First-principles data

MgZn6O7 (magnesium zinc oxide) in Imm2, +1% biaxial strain in the (001) plane by PBE+D3(BJ) → average electron effective mass 0.18 m₀
α-Ag3VO4, +1.5% biaxial strain in the (001) plane by r²SCAN → first-shell O bond distance (max.) 1.747 Å, lattice strain perpendicular to the (001) planes -1.575 %